{"compound": "Rh4Zn3Bi", "space_group": "I4/mmm", "method": "MS-B86bl", "electronic DOS in a window of about ±0.2 eV centered on the Fermi energy [states/eV per atom]": 0.252}
{"compound": "CuIn4", "space_group": "Im-3m", "method": "LDA", "electronic DOS in a window of about ±0.2 eV centered on the Fermi energy [states/eV per atom]": 0.379}
{"compound": "Mn2NiIn3", "space_group": "P4/mmm", "method": "LAK", "electronic DOS in a window of about ±0.2 eV centered on the Fermi energy [states/eV per atom]": 0.494, "spin polarization P close to the Fermi level [%]": -35.40, "maximum site-projected spin moment [μB]": 3.625}
{"compound": "Mg6SnAl", "space_group": "P4/mmm", "method": "LDA (VWN)", "electronic DOS in a window of about ±0.2 eV centered on the Fermi energy [states/eV per atom]": 0.422}
{"compound": "CrNbF6", "space_group": "P4/mmm", "system": "no spin", "method": "r2SCAN+SOC", "electronic DOS in a window of about ±0.2 eV centered on the Fermi energy [states/eV per atom]": 1.257, "energy relative to the FM-initialized state [meV per Cr atom]": 2903}
{"compound": "Ge2Ga2Te5", "space_group": "P-3m1", "system": "-0.5% biaxial strain in the (0001) plane", "method": "optB88-vdW", "electronic DOS in a window of about ±0.2 eV centered on the Fermi energy [states/eV per atom]": 0.355}
{"compound": "TiTa2Mo", "space_group": "Immm", "method": "r²SCAN", "electronic DOS in a window of about ±0.2 eV centered on the Fermi energy [states/eV per atom]": 1.054, "average band velocity magnitude at EF [10⁵ m/s]": 4.016, "modulus of rigidity (Hill average) [GPa]": 72.81, "Hill Young's modulus EH [GPa]": 193.3, "Poisson's ratio νH in the Hill approximation": 0.328, "polycrystalline P-wave velocity [km s⁻¹]": 4.818}
{"compound": "Ti8Sn", "space_group": "I4/mmm", "method": "r²SCAN", "electronic DOS in a window of about ±0.2 eV centered on the Fermi energy [states/eV per atom]": 1.115}
{"compound": "WIr4Ag3", "space_group": "I4/mmm", "method": "TM", "electronic DOS in a window of about ±0.2 eV centered on the Fermi energy [states/eV per atom]": 0.935}
{"compound": "TiCo2Al2", "space_group": "R3m", "method": "r²SCAN", "electronic DOS in a window of about ±0.2 eV centered on the Fermi energy [states/eV per atom]": 0.870, "spin polarization P close to the Fermi level [%]": -33.19, "maximum site-projected spin moment [μB]": 1.070}
{"compound": "Ru4IrNi", "space_group": "P3m1", "method": "r²SCAN", "electronic DOS in a window of about ±0.2 eV centered on the Fermi energy [states/eV per atom]": 0.912}
{"compound": "Cr2NbWN4", "space_group": "P3m1", "system": "+1.6% biaxial strain in the (0001) plane", "method": "AM05", "electronic DOS in a window of about ±0.2 eV centered on the Fermi energy [states/eV per atom]": 0.427}
{"compound": "ZrNiPdSi2", "space_group": "I-4m2", "method": "GGA-PBEsol", "electronic DOS in a window of about ±0.2 eV centered on the Fermi energy [states/eV per atom]": 0.611, "modulus of rigidity (Hill average) [GPa]": 73.34, "Hill Young's modulus EH [GPa]": 193.7, "elastic stiffness constant C11 [GPa]": 241.6, "elastic stiffness constant C12 [GPa]": 128.7, "elastic stiffness constant C13 [GPa]": 150.0}
{"compound": "AgAuNiIn", "space_group": "P3m1", "method": "HISS+SOC", "electronic DOS in a window of about ±0.2 eV centered on the Fermi energy [states/eV per atom]": 0.323, "average band velocity magnitude at EF [10⁵ m/s]": 8.042}
{"compound": "MnFe3Si4", "space_group": "R3", "system": "-0.8% biaxial strain in the (0001) plane", "method": "r²SCAN", "electronic DOS in a window of about ±0.2 eV centered on the Fermi energy [states/eV per atom]": 0.554, "spin polarization P close to the Fermi level [%]": -76.92, "maximum site-projected spin moment [μB]": 2.031}
{"compound": "TiMoCo6", "space_group": "P-6m2", "method": "LDA", "electronic DOS in a window of about ±0.2 eV centered on the Fermi energy [states/eV per atom]": 0.956}
{"compound": "Au3InBi", "space_group": "P3m1", "system": "+3% biaxial strain in the (0001) plane, other dimensions held", "method": "LAK", "electronic DOS in a window of about ±0.2 eV centered on the Fermi energy [states/eV per atom]": 0.331}
{"compound": "Sc3ZrPt2", "space_group": "P4/mmm", "method": "r²SCAN", "electronic DOS in a window of about ±0.2 eV centered on the Fermi energy [states/eV per atom]": 0.783}
{"compound": "ScP", "space_group": "P-6m2", "system": "+1.5% uniaxial strain along [11-20]", "method": "HSE", "electronic DOS in a window of about ±0.2 eV centered on the Fermi energy [states/eV per atom]": 0.060}
{"compound": "Sc2FeSn4Ge2", "space_group": "I4/mmm", "method": "r²SCAN", "remark": "doubtful", "electronic DOS in a window of about ±0.2 eV centered on the Fermi energy [states/eV per atom]": 0.189}
{"compound": "Ti2CoPd2Si4", "space_group": "P-3m1", "system": "-0.8% uniaxial strain along [11-20]", "method": "r2SCAN+rVV10", "electronic DOS in a window of about ±0.2 eV centered on the Fermi energy [states/eV per atom]": 0.569, "total energy per atom referenced to zero strain [meV/atom]": 0.337, "uniaxial stress (tension positive) [GPa]": -1.020}
{"compound": "Ti3TaC2N2", "space_group": "R-3m", "system": "+0.75% biaxial strain in the (10-10) plane", "method": "r²SCAN", "electronic DOS in a window of about ±0.2 eV centered on the Fermi energy [states/eV per atom]": 0.342}
{"compound": "PdPbI6", "space_group": "R-3m", "method": "BEEF-vdW", "electronic DOS in a window of about ±0.2 eV centered on the Fermi energy [states/eV per atom]": 0.540}
{"compound": "Mo2VSi2", "space_group": "P4/mbm", "system": "on the lattice of Ti2VSi2", "method": "LDA", "electronic DOS in a window of about ±0.2 eV centered on the Fermi energy [states/eV per atom]": 0.927}
{"compound": "NbPt8", "space_group": "I4/mmm", "method": "GGA-PBEsol", "electronic DOS in a window of about ±0.2 eV centered on the Fermi energy [states/eV per atom]": 0.875}
{"compound": "SrLaPt2P2", "space_group": "P-3m1", "system": "+2% biaxial strain in the (0001) plane, other dimensions held", "method": "rev-vdW-DF2", "electronic DOS in a window of about ±0.2 eV centered on the Fermi energy [states/eV per atom]": 0.232}
{"compound": "Cu6AlSn", "space_group": "P-6m2", "method": "LAK", "electronic DOS in a window of about ±0.2 eV centered on the Fermi energy [states/eV per atom]": 0.295}
{"compound": "ordered YP0.8Sb0.2", "space_group": "R-3m", "system": "-1.5% biaxial strain in the (10-10) plane", "method": "GGA-PBEsol", "electronic DOS in a window of about ±0.2 eV centered on the Fermi energy [states/eV per atom]": 0.176, "total energy per atom referenced to zero strain [meV/atom]": 5.464, "average in-plane normal stress (+ tensile, − compressive) [GPa]": -2.539}
{"compound": "CrCoGe", "space_group": "P-62m", "method": "LDA", "electronic DOS in a window of about ±0.2 eV centered on the Fermi energy [states/eV per atom]": 1.070, "spin polarization P close to the Fermi level [%]": 28.01, "maximum site-projected spin moment [μB]": 1.736}
{"compound": "Sr2PtCu", "space_group": "P6_3/mmc", "system": "+3% biaxial strain in the (0001) plane, other dimensions held", "method": "HSE", "electronic DOS in a window of about ±0.2 eV centered on the Fermi energy [states/eV per atom]": 0.622, "total energy per atom referenced to zero strain [meV/atom]": 15.12, "average in-plane normal stress (+ tensile, − compressive) [GPa]": 2.432}
{"compound": "ScNbRuIn", "space_group": "P4mm", "method": "mTASK", "electronic DOS in a window of about ±0.2 eV centered on the Fermi energy [states/eV per atom]": 0.687, "average band velocity magnitude at EF [10⁵ m/s]": 2.666}
{"compound": "MoZrCSi", "space_group": "R3m", "system": "at 3 GPa", "method": "LAK", "electronic DOS in a window of about ±0.2 eV centered on the Fermi energy [states/eV per atom]": 0.265, "average band velocity magnitude at EF [10⁵ m/s]": 3.086}